{"formula": "Pt(110)/β-Ga2O3(100) interface with Zr on the Ga site", "case": "1.89×10¹⁴/cm²", "xc": "r²SCAN", "remark": "the reference site may not be converged; a lone dopant may differ; an idealized interface; this method failed its lab check on Si and Ge", "E_seg from bulk β-Ga2O3 [eV]": -1.64}
{"formula": "Ba5Ta4O15 (0001) [P-3m1]/TeO2 (101) [P4_12_12] stack", "xc": "r2SCAN+rVV10", "ideal work of separation (W_sep) [J/m2]": 0.69, "shortest distance across the interface [Å]": 1.92, "interface dipole [eV]": -0.93}
{"formula": "GaN covered by a-Ga0.6Mg0.4O1.11N0.12", "xc": "dielectric-dependent PBE0", "remark": "a learned potential made the glass", "calculated energy gap of the insulator [eV]": 4.469}
{"formula": "CdSnP2 (110) [I-42d]/CuBr (110) [F-43m] heterostructure", "xc": "r2SCAN+rVV10", "remark": "not checked against measurements", "VBO (film relative to the substrate) [eV]": -0.53, "CBO (film relative to the substrate) [eV]": -0.56}
{"formula": "Co (100) [Fm-3m]/GaP (100) [F-43m] interface", "xc": "r2SCAN+rVV10 with HSE06 band edges", "remark": "this method failed a lab check: a barrier's change between two metals on one substrate", "n-type Schottky barrier [eV]": 1.69, "p-type Schottky barrier [eV]": 0.52}
{"formula": "interface between Pt and AlGaN2 (0001)", "xc": "r2SCAN with HSE06 band edges", "remark": "this method failed its lab check", "n-type Schottky barrier [eV]": 2.54, "p-type Schottky barrier [eV]": 1.64}
{"formula": "BaZrN2 (001) [P4/nmm]/BaAgP (10-10) [P6_3/mmc] stack", "xc": "r2SCAN+rVV10", "ideal work of separation (W_sep) [J/m2]": 0.72, "shortest distance across the interface [Å]": 2.25, "interface dipole [eV]": -1.83}
{"formula": "I4/mmm MoSi2(001) on Pmc21 InGaN2(010) [wurtzite (10-10)]", "xc": "r2SCAN+rVV10", "remark": "this method failed a lab check: work of separation", "ideal work of separation (W_sep) [J/m2]": 2.67}
{"formula": "In0.875Al0.125As0.5625P0.4375/InP interface on InP(001)", "xc": "HSE06+SOC", "CBO (second layer relative to the first layer) [eV]": 0.088, "VBO (first layer relative to the second layer) [eV]": 0.260, "calculated band gap Eg of the first layer [eV]": 1.036, "calculated band gap Eg of the second layer [eV]": 1.384}
{"formula": "NaNbO3/Ca0.5Pb0.5SnO3 interface on SrTiO3(001)", "xc": "a dielectric-dependent hybrid+SOC", "remark": "this method failed a lab check: barrier for electrons", "CBO (second layer relative to the first layer) [eV]": 1.051}
{"formula": "Na (110) deposited on TiO2-terminated cubic perovskite-type BaTiO3 (001)", "xc": "r2SCAN+rVV10", "interface distance d_int [Å]": 1.82}
{"formula": "Ga2AsSb covered by a-Zr0.6La0.4O1.8", "xc": "r2SCAN with hybrid band edges", "remark": "a learned potential made the glass; this method failed its lab check", "CBO (insulator minus the semiconductor) [eV]": 2.282, "VBO (barrier for holes from the semiconductor into the insulator) [eV]": 2.845}